Calculated properties

## tetragonal FeTe in P4/nmm, sheet, 3 layers
r²SCAN+rVV10 results
electronic density of states near the Fermi level (within about 0.2 eV): 0.538 states/eV per atom
spin polarization near E_F: 30.37 %
maximum local spin moment: 2.600 Bohr magnetons

## Ti2NbN3 in Immm, No. 71, (001) surface, 18.2 Å film
DFT (r2SCAN) results
electronic density of states near the Fermi level (within about 0.2 eV): 0.407 states/eV per atom

## NaBi, (110) surface slab, about 12 Å thick ({100} on the underlying cubic axes), with Ag for the outermost Na
PW91 results
remark: doubtful
electronic density of states near the Fermi level (within about 0.2 eV): 0.489 states/eV per atom

## hcp silver, (0001) surface, 4.8 Å film
LDA+SOC results
remark: doubtful
electronic density of states near the Fermi level (within about 0.2 eV): 0.308 states/eV per atom

## Nb2CS2 in R-3m
DFT (LDA) results
electronic density of states near the Fermi level (within about 0.2 eV): 0.290 states/eV per atom

## CuAl4 in Immm, (010) surface, 7.7 Å film
DFT-PBE results
remark: doubtful
electronic density of states near the Fermi level (within about 0.2 eV): 0.392 states/eV per atom

## InAl3, (0001) film, about 8 Å thick, with Cd for the outermost In
RPBE results
remark: doubtful
electronic density of states near the Fermi level (within about 0.2 eV): 0.558 states/eV per atom

## C40 TaSi2 in P6422
DFT (r2SCAN) results
electronic density of states near the Fermi level (within about 0.2 eV): 0.341 states/eV per atom

## CoFe in P2_1/m, No. 11, (010) surface, 11.8 Å film
DFT (LDA) results
electronic density of states near the Fermi level (within about 0.2 eV): 1.139 states/eV per atom
spin polarization near E_F: -64.22 %
maximum local spin moment: 2.661 Bohr magnetons

## TiCu in P-6m2, No. 187, (11-20) surface, 8.1 Å film
DFT-PBEsol results
electronic density of states near the Fermi level (within about 0.2 eV): 1.216 states/eV per atom

## Si3C, (11-20) surface slab, about 8 Å thick
DFT-PBE results
electronic density of states near the Fermi level (within about 0.2 eV): 0.290 states/eV per atom

## lead, (0001) surface slab, about 12 Å thick
PBEsol+SOC results
electronic density of states near the Fermi level (within about 0.2 eV): 0.574 states/eV per atom

## VW2Si6 in Immm, No. 71, (001) surface, 9.5 Å film
DFT (r2SCAN) results
electronic density of states near the Fermi level (within about 0.2 eV): 0.494 states/eV per atom

## MoSi2-type Au2Al in I4/mmm, (001) surface, 4.4 Å film
DFT (r2SCAN) results
electronic density of states near the Fermi level (within about 0.2 eV): 0.395 states/eV per atom

## delta-tungsten mononitride
DFT-PBE results
electronic density of states near the Fermi level (within about 0.2 eV): 0.515 states/eV per atom
mean Fermi velocity ⟨v_F⟩: 7.066 10⁵ m/s

## SrGaAl2Si in P-3m1, No. 164, (11-20) surface, 4.2 Å film
DFT (r2SCAN) results
electronic density of states near the Fermi level (within about 0.2 eV): 0.776 states/eV per atom

## iridium ditelluride in P-3m1, No. 164, (10-10) surface, 10.2 Å film
optB88-vdW results
electronic density of states near the Fermi level (within about 0.2 eV): 0.583 states/eV per atom

## NbNiAl2 in I-4m2, No. 119, (100) surface, 7.5 Å film
DFT (r2SCAN) results
electronic density of states near the Fermi level (within about 0.2 eV): 0.821 states/eV per atom

## IrPtGeSi in P2_1/m, No. 11, (010) surface, 3.7 Å film
DFT-PBE results
electronic density of states near the Fermi level (within about 0.2 eV): 0.482 states/eV per atom

## thorium dodecaboride in Fm-3m, No. 225, (001) surface, 3.8 Å film
r²SCAN+SOC results
remark: doubtful
electronic density of states near the Fermi level (within about 0.2 eV): 0.136 states/eV per atom

## fcc lanthanum in Fm-3m, No. 225, (001) surface, 10.2 Å film
DFT-PBE results
electronic density of states near the Fermi level (within about 0.2 eV): 1.976 states/eV per atom

## CoNi2 in P-3m1, No. 164
DFT (LDA) results
electronic density of states near the Fermi level (within about 0.2 eV): 1.154 states/eV per atom
mean Fermi velocity ⟨v_F⟩: 3.150 10⁵ m/s
spin polarization near E_F: -71.01 %
maximum local spin moment: 1.533 Bohr magnetons

## IrPdGe2 in Pmc2_1, No. 26, (010) surface, 6.2 Å film
DFT-PBEsol results
electronic density of states near the Fermi level (within about 0.2 eV): 0.317 states/eV per atom

## Mg5Au in R32, No. 155, (10-10) surface, 6.2 Å film
DFT (LDA) results
remark: doubtful
electronic density of states near the Fermi level (within about 0.2 eV): 0.357 states/eV per atom